DFT results

r²SCAN+U gives Mn4NCl5 in P31m a theoretical minimum direct band gap of 3.04 eV.